InGaZnO4 (amorphous, low density, 5.24 g/cm³), O atom (bonded to 2 In and 2 Zn; 3.58 Å from the defect) at an O vacancy holding two H (charge +2; as one H on metal and a hydroxyl; the missing O was bonded to 1 In, 1 Ga and 1 Zn; nearest metals Ga at 1.6 Å, Zn at 2.0 Å, Zn at 3.0 Å, In at 3.0 Å and In at 3.6 Å)
functional: r2SCAN meta-GGA
remark: not checked against measurements; a learned potential made the glass; without the cell's charged background, about 0.2 eV higher per unit of positive charge; with the core hole its sign may differ
initial-state O 1s core-level binding energy shift relative to the O average in the defect-free film: -0.12 eV
initial-state O 1s core-level binding energy shift relative to the same atom in the defect-free structure: 0.00 eV